Relaxed structures from a DFT study of a C vacancy near the interface of Al2O3 on 4H-SiC(0001)

They can include metastable forms and reference structures, such as a clean host or a free molecule. Learned potentials proposed many of the starting structures, and made any amorphous part.

A periodic cell (Al100C149H8O162Si150, charge -1, net moment 1 μB), relaxed in HSE06:
569
Lattice="10.6706 11.0892 0 -11.5242 11.0892 0 0.2194 0.2714 24.2736" pbc="T T T"
C -3.36 11.881 0.124
C 7.742 11.881 0.127
C -0.78 3.078 0.231
C -3.791 3.742 0.219
C -4.622 6.65 0.232
C 0.426 8.203 0.207
C -5.522 9.62 0.188
C 5.578 9.623 0.184
C -1.212 14.168 0.22
C -4.223 14.831 0.217
C -7.254 15.522 0.185
C 3.847 15.522 0.181
C -5.05 17.74 0.23
C -0.001 19.292 0.21
C 0.047 0.086 0.293
C -7.677 7.511 0.285
C 3.42 7.512 0.279
C -2.43 8.906 0.256
C -8.52 10.474 0.278
C 2.579 10.475 0.268
C -0.382 11.175 0.285
C -6.362 12.602 0.324
C 4.742 12.604 0.315
C -2.856 19.996 0.257
C 2.205 2.332 0.378
C 1.281 5.231 0.371
C -1.646 5.973 0.432
C 1.779 13.422 0.365
C 0.853 16.32 0.367
C -2.075 17.064 0.43
Si -2.499 2.517 0.8
Si -6.367 6.186 0.777
Si 4.728 6.186 0.775
Si -4.213 8.394 0.801
Si 6.884 8.396 0.798
Si -5.051 11.349 0.811
Si 6.05 11.35 0.809
Si -2.929 13.605 0.795
Si 0.45 1.836 0.892
Si -3.374 5.444 0.913
Si 1.693 7.011 0.871
Si -7.187 9.205 0.912
Si 3.912 9.206 0.904
Si -10.233 9.894 0.89
Si 0.865 9.895 0.882
Si -2.108 10.676 0.857
Si 8.992 10.676 0.862
Si 0.021 12.926 0.876
Si -5.928 14.354 0.853
Si 5.174 14.355 0.851
Si -3.804 16.533 0.91
Si 1.267 18.099 0.872
Si 2.625 4.051 1.01
Si -1.192 7.694 0.992
Si -8.044 12.156 0.993
Si 3.058 12.158 0.978
Si 2.199 15.139 1.001
Si -1.62 18.784 0.994
Si -0.399 4.737 1.064
Si -0.828 15.825 1.055
C -2.503 2.52 2.73
C -6.368 6.222 2.712
C 4.726 6.222 2.71
C -4.198 8.434 2.718
C 6.9 8.435 2.715
C -2.085 10.665 2.75
C -5.065 11.382 2.727
C 6.037 11.383 2.726
C -2.934 13.608 2.724
C 0.484 1.802 2.784
C -3.369 5.47 2.797
C 1.742 6.965 2.773
C -1.222 7.703 2.843
C -7.215 9.202 2.784
C 3.885 9.203 2.773
C -10.19 9.921 2.78
C 0.909 9.926 2.768
C 9.016 10.665 2.758
C -8.06 12.145 2.834
C 3.046 12.149 2.816
C 0.054 12.895 2.764
C -5.931 14.355 2.756
C 5.173 14.358 2.753
C 2.184 15.112 2.845
C -3.801 16.556 2.792
C 1.316 18.053 2.777
C -1.65 18.792 2.846
C 2.609 4.025 2.855
C -0.385 4.741 2.893
C -0.815 15.828 2.884
Si -1.235 1.3 3.399
Si -2.106 4.233 3.442
Si -5.082 4.995 3.396
Si 3.037 5.761 3.426
Si -2.939 7.203 3.418
Si -5.917 7.945 3.365
Si 5.179 7.945 3.36
Si -8.918 8.687 3.416
Si 2.182 8.689 3.405
Si -0.806 9.44 3.411
Si -3.789 10.158 3.378
Si 7.31 10.159 3.38
Si -6.761 10.908 3.419
Si 4.338 10.908 3.411
Si -9.776 11.644 3.425
Si 1.326 11.657 3.396
Si -1.662 12.389 3.389
Si -4.64 13.113 3.368
Si 6.461 13.115 3.369
Si -7.62 13.877 3.442
Si 3.482 13.877 3.433
Si -2.536 15.319 3.434
Si -5.515 16.083 3.393
Si 2.614 16.845 3.419
Si -3.372 18.289 3.41
Si -1.232 20.527 3.422
Si 0.903 3.511 3.47
Si 0.056 6.481 3.471
Si 0.477 14.598 3.457
Si -0.373 17.564 3.464
C -1.231 1.3 5.297
C 0.907 3.511 5.343
C -2.091 4.246 5.325
C -5.075 4.998 5.293
C 3.034 5.75 5.317
C 0.055 6.479 5.346
C -2.934 7.215 5.308
C -5.923 7.946 5.273
C 5.175 7.945 5.265
C -8.914 8.684 5.307
C 2.188 8.691 5.287
C -0.802 9.445 5.287
C -3.795 10.159 5.273
C 7.307 10.159 5.277
C -6.778 10.905 5.303
C 4.325 10.905 5.294
C -9.771 11.643 5.31
C 1.336 11.671 5.262
C -1.659 12.389 5.286
C -4.648 13.116 5.274
C 6.454 13.118 5.275
C -7.63 13.869 5.323
C 3.477 13.87 5.312
C 0.481 14.601 5.328
C -2.523 15.331 5.316
C -5.511 16.084 5.289
C 2.615 16.829 5.309
C -0.374 17.558 5.337
C -3.37 18.296 5.299
C -1.23 20.525 5.307
Si 0.475 1.785 5.943
Si 2.614 4.021 5.948
Si -3.365 5.492 5.935
Si -6.348 6.228 5.928
Si 4.744 6.231 5.93
Si -1.22 7.726 5.949
Si -4.22 8.441 5.924
Si 6.873 8.438 5.918
Si -7.202 9.176 5.925
Si 3.895 9.175 5.918
Si 0.914 9.948 5.875
Si -2.092 10.66 5.912
Si 9.007 10.663 5.921
Si -5.069 11.39 5.914
Si 6.029 11.392 5.913
Si -8.061 12.138 5.93
Si 3.04 12.14 5.915
Si 0.051 12.873 5.925
Si -2.948 13.606 5.925
Si 8.151 13.612 5.932
Si -5.916 14.358 5.922
Si 5.187 14.36 5.923
Si 2.191 15.097 5.937
Si -0.809 15.827 5.945
Si -3.801 16.572 5.925
Si 1.334 18.049 5.948
Si -1.663 18.796 5.93
Si 0.478 21.005 5.934
Si -0.379 4.75 5.958
Si 1.755 6.984 5.969
C 0.931 9.992 7.697
C 0.48 1.782 7.823
C 2.611 4.021 7.831
C -0.376 4.751 7.837
C -3.348 5.501 7.815
C 4.748 6.227 7.816
C -1.208 7.743 7.829
C -4.227 8.439 7.81
C 6.871 8.437 7.803
C -7.211 9.176 7.818
C 3.892 9.171 7.805
C -2.1 10.657 7.788
C 9.006 10.661 7.804
C -5.081 11.385 7.797
C 6.021 11.385 7.796
C -8.063 12.139 7.81
C 3.046 12.141 7.793
C 0.051 12.873 7.803
C -2.953 13.606 7.81
C 8.148 13.612 7.817
C -5.913 14.359 7.807
C 5.193 14.362 7.808
C 2.189 15.088 7.82
C -0.808 15.823 7.825
C -3.789 16.575 7.803
C 4.322 17.313 7.816
C 1.332 18.036 7.829
C -1.661 18.795 7.805
C 0.48 20.995 7.816
C 1.751 6.989 7.856
Si -0.813 3.014 8.441
Si 8.575 8.932 8.437
Si 2.608 10.416 8.43
Si -0.376 11.132 8.403
Si -3.383 11.874 8.435
Si 7.711 11.881 8.44
Si -6.348 12.63 8.423
Si 4.748 12.628 8.421
Si 1.763 13.354 8.44
Si -1.239 14.083 8.432
Si -7.196 15.59 8.443
Si 3.9 15.581 8.438
Si -2.085 17.072 8.443
Si -0.803 22.225 8.435
Si 1.327 5.26 8.479
Si -1.637 6.023 8.46
Si -4.636 6.713 8.459
Si 3.459 7.453 8.475
Si 0.518 8.347 8.472
Si -2.517 8.932 8.458
Si -5.502 9.662 8.461
Si 5.59 9.661 8.456
Si -8.489 10.416 8.451
Si -9.334 13.378 8.45
Si -4.209 14.865 8.453
Si 6.893 14.877 8.459
Si 0.902 16.306 8.459
Si -5.066 17.798 8.454
Si 3.038 18.538 8.455
Si 0.046 19.265 8.451
C -0.831 2.988 10.318
C -1.619 6.026 10.328
C -4.642 6.696 10.341
C -2.552 8.917 10.334
C 8.573 8.931 10.313
C 2.562 10.34 10.318
C -0.378 11.019 10.266
C -3.411 11.86 10.33
C 7.684 11.868 10.335
C -6.349 12.636 10.293
C 4.725 12.615 10.292
C 1.76 13.334 10.348
C -1.241 14.034 10.31
C -7.189 15.569 10.335
C 3.892 15.561 10.331
C -2.06 17.075 10.314
C -5.051 17.784 10.335
C 0.056 19.246 10.344
C -0.8 22.205 10.315
C 1.324 5.214 10.379
C 3.464 7.415 10.365
C 5.58 9.642 10.36
C -5.524 9.651 10.365
C -8.494 10.424 10.354
C -9.328 13.373 10.357
C -4.193 14.879 10.367
C 6.894 14.887 10.371
C 0.901 16.277 10.364
C 3.024 18.525 10.351
Si 0.785 9.443 10.733
Si 0.472 1.764 10.897
Si -0.409 4.732 10.946
Si 4.769 6.209 10.945
Si 3.853 9.145 10.94
Si -2.095 10.63 10.886
Si 8.993 10.652 10.9
Si 3.016 12.081 10.944
Si 0.049 12.748 10.875
Si -2.962 13.575 10.886
Si 8.124 13.591 10.896
Si -5.895 14.349 10.913
Si 5.186 14.335 10.911
Si 2.191 15.059 10.939
Si -0.834 15.781 10.935
Si 4.33 17.293 10.939
Si 0.476 20.968 10.947
Si 2.63 4.01 10.953
Si -3.307 5.555 11.04
Si -4.238 8.412 11.005
Si 6.869 8.415 10.991
Si -7.228 9.162 10.953
Si -5.121 11.378 10.973
Si 5.963 11.37 10.971
Si -8.037 12.156 10.955
Si -3.734 16.626 11.029
Si 1.323 17.996 10.962
Si -1.668 18.802 10.954
Si 1.72 6.934 11.066
Si -1.194 7.746 11.053
H 0.496 1.711 12.372
H 4.765 6.169 12.435
H 0.063 12.719 12.352
H 4.29 17.264 12.43
O -0.538 4.651 12.527
O 0.835 9.443 12.457
O -2.026 10.72 12.522
O 9.074 10.729 12.535
O -0.956 15.726 12.517
O 2.803 3.992 12.632
O -4.242 8.279 12.606
O 6.915 8.282 12.589
O 3.749 9.242 12.598
O -7.356 9.257 12.607
O -5.344 11.439 12.607
O 5.741 11.424 12.603
O -7.886 12.242 12.632
O 3.192 12.216 12.626
O -3.076 13.526 12.553
O 8.006 13.525 12.561
O -5.892 14.272 12.586
O 5.181 14.266 12.584
O 2.35 15.087 12.622
O 1.41 17.954 12.626
O -1.776 18.982 12.608
O 0.459 20.771 12.592
O -3.133 5.702 12.669
O 1.923 6.739 12.719
O -1.438 7.85 12.703
O -3.528 16.798 12.658
Al 4.229 10.807 13.447
Al -6.852 10.834 13.47
Al -7.475 14.001 13.541
Al 3.592 13.979 13.539
Al -3.412 18.505 13.543
Al -3.034 7.436 13.569
Al 1.987 8.448 13.643
Al -1.74 4.08 13.664
Al -0.926 9.398 13.663
Al -1.938 12.1 13.724
Al 9.128 12.123 13.746
Al -4.603 13.424 13.734
Al 6.473 13.446 13.745
Al -2.16 15.146 13.654
Al 1.595 19.577 13.659
Al -1.368 20.52 13.676
Al 2.581 5.42 13.943
Al 2.131 16.502 13.918
O -0.772 2.599 14.139
O -1.183 13.673 14.13
O -0.57 11.092 14.35
O 10.459 11.104 14.415
O -3.357 3.763 14.591
O -2.433 8.954 14.634
O -8.376 10.132 14.599
O 2.69 10.135 14.577
O -3.546 12.1 14.593
O 7.52 12.107 14.598
O -6.381 13.03 14.628
O 4.712 13.049 14.633
O -3.778 14.839 14.582
O -2.826 19.983 14.61
O 3.954 4.387 14.732
O 3.505 15.477 14.718
O 2.451 18.168 14.719
O 2.909 7.096 14.768
O 0.469 8.742 14.768
O 0.055 19.875 14.768
Al -10.023 11.015 14.868
Al 1.105 11.059 14.89
O -9.52 12.725 14.901
O 1.612 12.769 14.907
O 1.285 4.526 14.97
O 0.843 15.632 14.951
Al 0.705 2.782 15.059
O -1.319 5.187 15.07
O -5.95 10.472 15.141
O 5.124 10.467 15.13
Al 0.282 13.885 15.056
O -1.749 16.271 15.051
O -3.879 17.895 15.236
O -3.454 6.819 15.255
Al -3.125 5.132 15.72
Al -3.554 16.211 15.709
Al -4.401 11.173 15.77
Al 6.665 11.175 15.769
Al 0.159 5.47 15.977
Al 3.793 9.61 16.046
Al -0.282 16.566 15.971
Al -7.28 9.614 16.062
Al -2.943 8.395 16.226
Al -6.778 12.453 16.236
Al 4.3 12.458 16.231
Al -3.374 19.465 16.212
Al -7.08 15.473 16.42
Al 4.009 15.47 16.404
Al 2.841 7.162 16.506
Al 2.408 18.247 16.474
O -0.145 2.386 16.644
O 0.974 6.878 16.636
Al 0.372 8.607 16.585
O -10.523 10.655 16.625
O 0.571 10.677 16.622
O -0.568 13.479 16.638
O 0.538 17.978 16.606
Al -0.055 19.707 16.593
O -6.573 8.006 16.825
O -8.792 8.876 16.848
O 2.291 8.884 16.849
O -5.295 15.457 16.762
O 5.79 15.457 16.758
O 4.515 8.02 16.853
O -3.736 10.018 16.912
O 7.358 10.01 16.888
O -5.118 12.467 16.886
O 5.959 12.462 16.891
O -7.627 11.115 17.03
O 3.45 11.118 17.013
O -7.472 13.849 17.134
O 3.615 13.855 17.131
O -1.82 19.548 17.149
O -1.389 8.458 17.158
O -2.222 5.063 17.328
O 3.256 5.525 17.277
O -2.635 16.154 17.315
O 2.82 16.619 17.257
Al 0.23 0.933 17.554
O 0.342 4.698 17.642
Al -0.196 12.036 17.571
O -0.077 15.791 17.633
O -3.808 7.455 17.721
Al -4.678 14.03 17.693
Al 6.414 14.03 17.686
Al -1.487 14.658 17.75
O -4.236 18.537 17.712
Al -1.066 3.567 17.752
Al -9.179 10.433 17.855
Al 1.909 10.433 17.859
O -2.996 13.718 18.094
O 8.096 13.71 18.082
Al -5.472 7.783 18.202
Al 5.628 7.789 18.211
Al 1.875 5.164 18.414
Al -2.462 6.478 18.363
O -9.687 12.175 18.378
O 1.412 12.18 18.388
Al 1.454 16.252 18.41
Al -2.892 17.561 18.356
O -1.443 11.23 18.548
O 9.651 11.23 18.54
O 0.579 9.07 18.636
Al -8.254 13.191 18.571
Al 2.848 13.193 18.573
O 0.151 20.146 18.632
Al -3.977 10.312 18.69
Al 7.131 10.316 18.676
O -5.554 9.478 18.898
O 5.556 9.485 18.901
Al -1.2 9.067 18.977
Al -1.628 20.149 18.971
O -0.481 2.629 19.25
O 2.369 3.544 19.201
O -0.894 13.709 19.237
O 1.948 14.638 19.202
O -8.4 9.984 19.348
O 2.703 9.987 19.346
O -1.284 7.239 19.425
Al -2.379 12.551 19.401
Al 8.72 12.552 19.399
O -5.365 14.548 19.363
O 5.736 14.548 19.36
O -1.713 18.323 19.417
O -5.741 6.459 19.516
O 5.36 6.462 19.521
O -6.931 12.273 19.487
O 4.171 12.274 19.482
O -2.904 9.31 19.62
O 8.196 9.309 19.613
O -4.159 11.902 19.553
O 6.943 11.902 19.55
O 1.694 6.428 19.686
Al -6.793 10.465 19.678
Al 4.31 10.465 19.676
O 1.269 17.515 19.681
O -2.97 5.517 19.773
Al 1.78 8.42 19.842
O -3.397 16.601 19.765
Al 1.352 19.507 19.844
Al -4.625 5.115 19.946
Al -5.054 16.205 19.948
Al 1.002 2.838 20.119
Al 0.582 13.927 20.117
Al -5.614 13.141 20.458
Al 5.492 13.139 20.453
O -7.728 8.118 20.625
O 3.375 8.122 20.618
Al -1.672 6.293 20.929
Al -2.101 17.382 20.923
O -0.891 9.698 20.971
O -1.317 20.786 20.972
Al -6.67 6.886 21.061
Al 4.426 6.888 21.066
O -10.013 12.459 21.053
O 1.086 12.46 21.052
O 0.681 4.178 21.204
O -1.915 12.247 21.203
O 9.185 12.242 21.204
O 0.25 15.269 21.197
Al 1.503 5.811 21.431
Al -2.584 9.189 21.418
Al 8.515 9.191 21.413
O -6.593 10.318 21.442
O 4.508 10.321 21.44
Al 1.078 16.899 21.427
O 1.369 9.088 21.526
Al -0.377 11.354 21.497
Al 10.722 11.352 21.503
O 0.94 20.18 21.529
O 3.422 5.47 21.612
O -7.11 13.644 21.615
O 3.995 13.644 21.609
O 2.996 16.558 21.609
O -0.077 6.844 21.736
O -2.82 7.401 21.718
O -0.504 17.934 21.729
O -3.246 18.492 21.713
O -4.654 5.145 21.785
O -4.325 13.431 21.793
O 6.778 13.43 21.792
O -5.079 16.238 21.785
O -5.373 7.871 21.86
O 5.726 7.875 21.86
O -1.851 4.697 22.021
Al 3.026 9.329 22.047
O -3.838 10.358 21.974
O 7.263 10.359 21.971
O -2.282 15.789 22.016
Al -8.074 9.327 22.052
Al -8.547 12.534 22.139
Al 2.557 12.535 22.132
Al -3.274 12.031 22.384
Al 7.829 12.031 22.385
Al -3.44 3.958 22.526
Al -0.013 8.53 22.53
Al -5.353 9.59 22.498
Al 5.748 9.593 22.495
Al -3.871 15.048 22.525
Al -0.441 19.618 22.531
Al -4.214 6.783 22.577
Al -7.588 15.154 22.63
Al 3.519 15.154 22.624
Al -4.639 17.875 22.576
Al -0.259 4.221 22.747
Al -0.689 15.313 22.74
O 2.757 10.966 23.041
O -7.563 8.061 23.148
O 3.532 8.058 23.142
O -1.745 9.143 23.133
O -8.34 10.964 23.05
O -0.049 11.434 23.147
O -2.171 20.234 23.133
O 2.607 2.816 23.197
O 1.225 5.266 23.232
O -11.141 11.443 23.154
O 2.184 13.91 23.185
O 0.795 16.359 23.227
H -6.169 12.869 23.504
H 4.945 12.874 23.495
H -1.375 6.289 23.618
H -1.807 17.384 23.616
